DFT results

SrAl2S4 (strontium thioaluminate) (Cccm); r²SCAN; lattice parameter a: 5.936 Å; cell length b: 10.55 Å; cell length c: 10.59 Å
Zr10Ga3Bi3 (P-62m), neutral Ga-on-Zr antisite (next to 3 Bi, 2 Ga and 10 Zr), 32-atom cell, from the pure elements; HSE06 (remark: doubtful: it includes the strain energy of another functional's geometry); formation enthalpy: 0.94 eV
CdZn2STe2 (Imm2); PET-OMAD-S (machine-learned potential); B0: 52 GPa
AlBaGa3 (I4mm), (100) surface plane, 11.4 Å film; rev-vdW-DF2; electron work function: 3.66 eV
Y6PtIn2 (P-62m), Zr substituting for Y (14-fold site), 1 in 18; r²SCAN; lattice parameter a: 8.647 Å; cell length c: 3.893 Å; ⟨d⟩ from the doped site to its 2 NNs: 2.669 Å; relative change in mean atomic volume: -1.058 %
GaLaNi2 (P6_3/mmc), (10-10) surface plane, 14.4 Å film; r2SCAN+rVV10; density of states within about 0.2 eV of the Fermi energy: 0.678 states/eV per atom
Br2Cl4Cs2Ir (I4/mmm), (100) surface plane, 7.4 Å film; LDA (remark: doubtful: it includes the strain energy of another functional's geometry); surface energy: 0.21 J/m²
Sr2PdAuIn4 (Amm2); r²SCAN; lattice parameter a: 7.850 Å; cell length b: 4.579 Å; cell length c: 11.24 Å; density ρ: 7.706 g/cm^3; mean NN distance: 2.904 Å; smallest interatomic separation: 2.793 Å